[N12] rhombohedral LaRhSr2 in #160: DOS near EF (about ±0.2 eV) = 0.788 states/eV per atom, avg. Fermi velocity vF = 2.471 10⁵ m/s
[PBEsol+SOC] CaLaS2, (110) surface slab, about 12 Å thick ({100} on the underlying cubic axes), with Mg for the outermost Ca: DOS near EF (about ±0.2 eV) = 0.408 states/eV per atom
[HSE12] trigonal Cu2Ga2ScY (11-20) in #164, 6.4 Å film: DOS near EF (about ±0.2 eV) = 0.487 states/eV per atom
[DFT (LDA)] tetragonal O4TiW (110) in #109, 11.9 Å film: DOS near EF (about ±0.2 eV) = 0.489 states/eV per atom
[DFT-PBEsol] tetragonal In2MgSc3 (110) in #123, 10.0 Å film: DOS near EF (about ±0.2 eV) = 1.083 states/eV per atom
[HISS] orthorhombic molybdenum diphosphide (100) in #36, 4.7 Å film: DOS near EF (about ±0.2 eV) = 0.420 states/eV per atom
[DFT-PBEsol] monoclinic Ba4I4Te in #12: DOS near EF (about ±0.2 eV) = 0.420 states/eV per atom, modulus of rigidity (Hill average) = 8.34 GPa, Young's modulus E in the Hill approximation = 21.02 GPa, Poisson's ratio (Voigt–Reuss–Hill average) = 0.261, longitudinal sound velocity vl (polycrystalline) = 2.277 km s⁻¹, transverse wave speed cT in a polycrystalline solid = 1.295 km s⁻¹
[r²SCAN+SOC] BaRh2B2 in I4/mmm, (101) surface, 3.7 Å film (remark: doubtful): DOS near EF (about ±0.2 eV) = 0.584 states/eV per atom
[DFT-PBEsol] Ni3N in P6322, (11-20) surface, 4.5 Å film: DOS near EF (about ±0.2 eV) = 1.085 states/eV per atom
[DFT (LDA)] tetragonal CuHf5Zn4 (110) in #123, 9.2 Å film: DOS near EF (about ±0.2 eV) = 1.052 states/eV per atom
[DFT-HSE06] tetragonal Ir3Pt (110) in #123, 3.8 Å film: DOS near EF (about ±0.2 eV) = 1.180 states/eV per atom
[DFT-r2SCAN] tetragonal Ta2W (001) in #139, 19.5 Å film: DOS near EF (about ±0.2 eV) = 0.792 states/eV per atom
[r²SCAN+SOC] cubic AsMgPt (110) in #216, 8.6 Å film: DOS near EF (about ±0.2 eV) = 0.358 states/eV per atom
[DFT-PBEsol] orthorhombic Ni4Ru (001) in #71, 18.6 Å film: DOS near EF (about ±0.2 eV) = 1.473 states/eV per atom
[DFT-PBEsol] orthorhombic Fe2Pd6V (001) in #69, 11.5 Å film (remark: doubtful): DOS near EF (about ±0.2 eV) = 0.903 states/eV per atom, spin polarization near the Fermi level = -51.61 %, largest on-site spin moment = 3.049 Bohr magnetons
[DFT-HSE06] cubic platinum in #225: DOS near EF (about ±0.2 eV) = 1.425 states/eV per atom, avg. Fermi velocity vF = 5.041 10⁵ m/s